Calculations on rhombohedral CuIn [R-3m] (at 10 GPa) with DFT-PBE yield a change in cell volume of -10.80 %.
With DFT-PBEsol, we obtain for hexagonal MnTe [P6$_3$/mmc] (at 2 GPa) a change in cell volume of -4.837 %.